With DFT (r2SCAN), we obtain for Re on Si's site in CoSi2 (Fm-3m) (remark: not checked against measurements) a heat of solution of rhenium (references: bulk Re and bulk Si) of 0.73 eV.
Calculations on one triplet O2 molecule in non-crystalline GeS₂ (most stable site in a single supercell, center 3.1 Å from the nearest unperturbed host atom, shortest guest–host distance d(O–S) = 3.09 Å) with r2SCAN on r2SCAN+rVV10 geometries (remark: not checked against measurements; a learned potential made the glass; the search can miss sites where the gas takes an electron or reacts) yield a binding energy of the dissolved species in the host (free gas as zero, negative if bound) of 0.03 eV.